r²SCAN predicts that AgCa2ScSe4 (P2/m, no. 10) has a bulk modulus K of 61 GPa.
r²SCAN predicts that Ag2TeY5 (I4/mcm, no. 140) has a formation enthalpy of -0.53 eV per atom.
r2SCAN+rVV10 gives BaRhBiSb (Cmcm) a distance between the nearest rhodium and antimony atoms of 2.55 angstrom, a distance between the nearest rhodium and bismuth atoms of 2.76 angstrom and a distance between the nearest barium and antimony atoms of 3.65 angstrom.
r²SCAN predicts that Au3Ba3Pd2 (Cmcm, no. 63) has an interband ε_2 averaged over 800–2500 nm of 22.